SiO2/Si3N4 stack (structure 2), Si dangling bond (backed by three N) (charge 0; spin moment 1 μB; 2.3 Å into the amorphous Si3N4 from the interface; nearest its centre are Si at 0.0 Å, N at 1.7 Å and N at 1.8 Å) in a stack; PBEsol on HSE06 geometries (remark: atoms' shifts narrowly missed their lab check; one small model of the interface); defect-induced Si 2p BE shift in the initial-state approximation (one atom, 0.0 Å from the defect center): 0.17 eV; defect-induced N 1s BE shift in the initial-state approximation (one atom, 1.7 Å from the defect center): 0.05 eV; mean initial-state N 1s core-level shift (CLS) in binding energy due to the defect for 2 atoms at 1.8 Å from its centre: 0.04 eV; defect-induced O 1s BE shift in the initial-state approximation (one atom, 2.3 Å from the defect center): 0.13 eV; defect-induced Si 2p BE shift in the initial-state approximation (one atom, 2.6 Å from the defect center): 0.03 eV; mean initial-state Si 2p core-level shift (CLS) in binding energy due to the defect for 2 atoms at 2.8 Å from its centre: 0.01 eV
SiO2 on (001) silicon (model 3), O vacancy (charge 0; 0.4 Å into the Si from the interface; nearest its centre are Si at 1.4 Å, Si at 1.4 Å and O at 2.4 Å) in a stack; PBEsol on HSE06 geometries (remark: atoms' shifts narrowly missed their lab check; one small model of the interface); defect-induced Si 2p BE shift in the initial-state approximation (one atom, 3.2 Å from the defect center): 0.10 eV; defect-induced Si 2p BE shift in the initial-state approximation (one atom, 3.3 Å from the defect center): 0.08 eV; defect-induced O 1s BE shift in the initial-state approximation (one atom, 3.3 Å from the defect center): 0.06 eV; defect-induced Si 2p BE shift in the initial-state approximation (one atom, 3.7 Å from the defect center): -0.05 eV; mean initial-state Si 2p core-level shift (CLS) in binding energy due to the defect for 2 atoms at 3.9 Å from its centre: -0.03 eV; mean initial-state Si 2p core-level shift (CLS) in binding energy due to the defect for 2 atoms at 4.1 Å from its centre: 0.11 eV
dielectric stack of HfO2 on nitrided SiO2 on the (001) surface of silicon, Si dangling bond (backed by two Si and one O) (charge 0; spin moment 1 μB; 0.4 Å into the Si from the Si/SiO2 interface at the channel's lower face; nearest its centre are Si at 0.0 Å, O at 1.7 Å and Si at 2.4 Å) in a stack; PBEsol on HSE06 geometries (remark: atoms' shifts narrowly missed their lab check; one small model of the interface); defect-induced Si 2p BE shift in the initial-state approximation (one atom, 3.9 Å from the defect center): 0.00 eV; defect-induced Si 2p BE shift in the initial-state approximation (one atom, 4.0 Å from the defect center): 0.00 eV; mean initial-state Si 2p core-level shift (CLS) in binding energy due to the defect for 3 atoms at 4.1 Å from its centre: 0.01 eV; mean initial-state O 1s core-level shift (CLS) in binding energy due to the defect for 3 atoms at 4.1 Å from its centre: 0.00 eV; defect-induced O 1s BE shift in the initial-state approximation (one atom, 4.2 Å from the defect center): 0.01 eV
SiO2 on (110)-oriented Si0.75Ge0.25 strained to match the silicon lattice, O vacancy (charge 0; 0.9 Å into the amorphous SiO2 from the interface; nearest its centre are Si at 1.4 Å, Si at 1.4 Å and O at 2.4 Å) in a stack; PBEsol on HSE06 geometries (remark: atoms' shifts narrowly missed their lab check; one small model of the interface); defect-induced ΔEB(Si 2p) (initial state, one atom 1.4 Å from the defect center, lower of 2 distinct values there): -0.24 eV; initial-state Si 2p BE shift due to the defect for the atom with the higher of 2 distinct values 1.4 Å from its center: 0.21 eV; defect-induced O 1s BE shift in the initial-state approximation (one atom, 2.4 Å from the defect center): 0.13 eV; defect-induced O 1s BE shift in the initial-state approximation (one atom, 2.5 Å from the defect center): 0.13 eV; defect-induced O 1s BE shift in the initial-state approximation (one atom, 2.6 Å from the defect center): 0.07 eV; defect-induced Si 2p BE shift in the initial-state approximation (one atom, 3.2 Å from the defect center): 0.19 eV
Si4O5N2 on Si(001), Si vacancy (charge 0; 0.6 Å into the Si from the interface; nearest its centre are Si at 1.3 Å, O at 1.4 Å and O at 2.1 Å) in a stack; PBEsol on HSE06 geometries (remark: atoms' shifts narrowly missed their lab check; one small model of the interface; atoms move off their sites); defect-induced ΔEB(Si 2p) (initial state, one atom 3.3 Å from the defect center, lower of 2 distinct values there): 0.15 eV; initial-state Si 2p BE shift due to the defect for the atom with the higher of 2 distinct values 3.3 Å from its center: 0.44 eV; defect-induced O 1s BE shift in the initial-state approximation (one atom, 3.5 Å from the defect center): 0.15 eV; defect-induced O 1s BE shift in the initial-state approximation (one atom, 3.6 Å from the defect center): 0.20 eV; defect-induced N 1s BE shift in the initial-state approximation (one atom, 3.6 Å from the defect center): 0.16 eV; defect-induced O 1s BE shift in the initial-state approximation (one atom, 3.7 Å from the defect center): 0.14 eV